{"compound": "CsBeBr3", "space_group": "No. 160", "method": "DFT-HSE06", "remark": "doubtful: it relaxed to a cell whose proportions differ from the given one's by over 8%", "theoretical widest DOS gap near the Fermi level E_F [eV]": 5.503, "theoretical electronic gap between occupied and empty levels [eV]": 5.503}
{"compound": "Fr2PtH4", "space_group": "I4/mmm", "system": "neutral H vacancy, 28-atom cell", "method": "DFT-HSE06", "theoretical widest DOS gap near the Fermi level E_F [eV]": 1.851, "theoretical electronic gap between occupied and empty levels [eV]": 1.129, "net μ_spin per cell [μ_B]": 1, "maximum atom-resolved spin moment [μ_B]": 0.126}
{"compound": "α-Mg2C3", "system": "Na_{Mg} defect, 1 in 16", "method": "DFT-HSE06", "theoretical widest DOS gap near the Fermi level E_F [eV]": 2.041, "theoretical electronic gap between occupied and empty levels [eV]": 0.000}
{"compound": "Fr2RbGaF6", "space_group": "No. 225", "system": "Rb_{Fr}^{0} defect, 30-atom cell", "method": "DFT-PBEsol", "theoretical widest DOS gap near the Fermi level E_F [eV]": 5.777, "theoretical electronic gap between occupied and empty levels [eV]": 5.777}